Q: What does mTASK give for Ca_Co[0] in CaCoAsO₄F (#15) (32-atom simulation cell)?
A: The net spin magnetic moment per cell is 9 Bohr magnetons and the largest local spin magnetic moment μ_spin is 2.815 Bohr magnetons.

Q: What does r2SCAN meta-GGA give for TiMnFeAl (F-43m) (remark: doubtful)?
A: The a is 6.036 angstrom.